Simulation summary

Crystal, Symmetry, Theory, Formation energy [eV per atom]
tetragonal ordered Mg0.25Zn0.75Pt, "I4/mmm, tetragonal", DFT-r2SCAN, -0.71
Ti3Ga7, C2/m, DFT-PBEsol, -0.46